First-principles data

α-cristobalite SiO2(101) with 4.9 single silanols per nm², etch step (*O)SiF3 + FNO(g) → *ONO + SiF4(g) (FNO breaking the last Si-O back bond; once the site has reacted with 2 HF), 1.63 nm² cell by r2SCAN+rVV10 => length of the new O-N bond in the product 1.60 Å